DFT results

r²SCAN run on Ti6Fe15Si7 [R-3] (remark: the magnetic order is undecided) finished: net magnetic moment = 0.1 μB per atom
Boltzmann equation in the hybrid HSE06 run on Na2PrIO6 [P21/c] finished: share of the lattice thermal conductivity that is tunnelling between modes at 300 K by the Boltzmann equation in HSE06 = 38.83 %, ratio of the lattice thermal conductivity in HSE06 at 300 K in the best direction to that in the worst = 1.1, lattice thermal conductivity in HSE06 at 300 K in the worst direction = 1.12 W/(m K), mean width of the phonons, as a share of their frequency, in HSE06 at 300 K = 5.7 %, mean lattice thermal conductivity at 300 K by the Boltzmann equation in HSE06 = 1.17 W/(m K)
r²SCAN+rVV10 run on rhombohedral neodymium oxyfluoride [R-3m] finished: bulk modulus = 138 GPa
r²SCAN run on Ba4Ca2NdAgHf8O24 [Pm], temperature: 300 finished: lattice thermal conductivity in its best direction at 300 K by the Boltzmann equation in r2SCAN = 2.04 W/(m K), mean lattice thermal conductivity with one isotope of each element at 300 K by the Boltzmann equation in r2SCAN = 1.94 W/(m K), share of the heat-carrying phonons' scattering that is by four-phonon collisions at 300 K by the Boltzmann equation in r2SCAN = 14.9 %, free path beyond which half of the heat is carried at 300 K by the Boltzmann equation in r2SCAN = 8.5 nm, lattice thermal conductivity along a at 300 K by the Boltzmann equation in r2SCAN = 2.00 W/(m K), lattice thermal conductivity along b at 300 K by the Boltzmann equation in r2SCAN = 1.80 W/(m K)